## MgCd2ZnO4 (C2/m, no. 12), neutral Cd-on-Zn antisite defect, 32 atoms/cell
r²SCAN+D3(BJ) results
theoretical largest gap near E_F: 1.168 eV
theoretical electronic gap between occupied and empty levels: 1.168 eV

## NbN (P-62m), Ti substituting for Nb (3-fold site), 1 in 18
DFT (r2SCAN) results
D(E) averaged from about 0.4 eV below to about 0.4 eV above E_F: 0.101 states/eV per atom

## Y2Sc4Sn3O2(101) surface (I4/mmm, no. 139), 12.8 Å thick layer
optB88-vdW results
work function Φ: 2.61 eV

## RbTlI2 (R-3m), (10-10) surface, 4.3 Å film
N12-SX results
theoretical electronic band gap: 2.55 eV